First-principles data

Formula  Symmetry  Case  Method  Remark  Result
Ti₂N  P4₂/mnm  solute Ga atoms, chemical-potential range limited by precipitation of the pure elements or by vacancies forming spontaneously, without other compounds as competing phases  DFT (r2SCAN)  not checked against measurements  activation energy for interstitial diffusion at equilibrium under Ti-rich conditions, referenced to the most stable site 1.64 eV; activation energy for interstitial diffusion at equilibrium under N-rich conditions, referenced to the most stable site 2.99 eV
TiB₂  P6/mmm  solute In atoms, chemical-potential range limited by precipitation of the pure elements or by vacancies forming spontaneously, without other compounds as competing phases  DFT (r2SCAN)  not checked against measurements; may not be converged with the cell's size; this route is in doubt  activation energy for interstitial diffusion at equilibrium under Ti-rich conditions, referenced to the most stable site 10.38 eV; activation energy for interstitial diffusion at equilibrium under B-rich conditions, referenced to the most stable site 13.74 eV
RhSi  Pnma  solute Re atoms, chemical-potential range limited by precipitation of the pure elements or by vacancies forming spontaneously, without other compounds as competing phases  PBEsol on r2SCAN geometries  not checked against measurements  activation energy for interstitial diffusion at equilibrium under Rh-rich conditions, referenced to the most stable site 3.95 eV; activation energy for interstitial diffusion at equilibrium under Si-rich conditions, referenced to the most stable site 5.72 eV
IrO₂  P4₂/mnm  solute Na atoms, chemical-potential range limited by precipitation of the pure elements or by vacancies forming spontaneously, without other compounds as competing phases  RPBE on r2SCAN geometries  not checked against measurements  activation energy for interstitial diffusion at equilibrium under Ir-rich conditions, referenced to the most stable site 2.45 eV; activation energy for interstitial diffusion at equilibrium under O-rich conditions, referenced to the most stable site 4.27 eV
HfC  Fm-3m  dissolved Zn, rich limits set by the pure elements or spontaneous vacancies, ignoring other compounds  optB86b-vdW on r2SCAN geometries  not checked against measurements  activation energy for interstitial diffusion at equilibrium under Hf-rich conditions, referenced to the most stable site 5.81 eV; activation energy for interstitial diffusion at equilibrium under C-rich conditions, referenced to the most stable site 4.39 eV
Hf  P6₃/mmc  solute Be atoms  optB86b-vdW on r2SCAN geometries  the same calculation in r2SCAN missed its lab check  equilibrium activation energy for diffusion by the interstitial mechanism, relative to its most stable site 1.80 eV